{"compound": "Mg4ClF7", "space_group": "Pm, No. 6", "method": "PBEsol", "remark": "doubtful: two programs disagree under PBEsol", "volume [Å³/atom]": 14.4}